{"compound": "Pb2GeBr6", "space_group": "No. 166", "method": "r2SCAN+rVV10", "lowest ω_opt(Γ) (< 0 if imaginary) [cm⁻¹]": -64.03}
{"compound": "CoNiV2Sb4", "space_group": "P-3m1", "method": "r2SCAN meta-GGA", "a-axis length [Å]": 3.753, "lattice constant c [Å]": 11.93, "density [g/cm3]": 8.060, "average nearest-neighbour interatomic distance [Å]": 2.585, "shortest Ni nearest-neighbour distance [Å]": 2.564, "maximum first-shell bond length around nickel [Å]": 2.564}
{"compound": "BiScO3 (bismuth scandate)", "space_group": "No. 160", "method": "B3LYP", "calculated minimum direct band gap [eV]": 3.122}
{"compound": "Zr4RuNi", "space_group": "P4/mmm", "method": "DFT (PBEsol)", "enthalpy of formation [eV atom⁻¹]": -0.33}
{"compound": "HfNb3N2", "space_group": "No. 99", "method": "PET-OMat-S (machine-learned potential)", "atomic volume [Å³ per atom]": 14.0}
{"compound": "wurtzite lithium bromide", "method": "WC", "average electron effective mass [m₀]": 0.39}
{"compound": "ZnMn2TiO6", "space_group": "R3", "system": "+1.5% biaxial strain in the (0001) plane, other dimensions held", "method": "revPBE0", "calculated band gap [eV]": 3.42}
{"compound": "C2Cl16Si6", "space_group": "P-1", "system": "at 3 GPa", "method": "r2SCAN+D3(BJ)", "maximum first-shell bond length around chlorine [Å]": 2.024, "volume change [%]": -13.60}